Simulation summary

YSc2AlN4 (Cmmm) | LDA (remark: doubtful: it includes the strain energy of another functional's geometry) | ΔH_mix relative to YSc3N4 (Cmmm) and YAl3N4 (Cmmm): 20.49 meV/atom
orthorhombic YScAl2N4 (Cmmm, No. 65) | r2SCAN (remark: doubtful: the cell and its end members may not have kept one structure) | ΔH_mix relative to YSc3N4 (Cmmm) and YAl3N4 (Cmmm): 181.0 meV/atom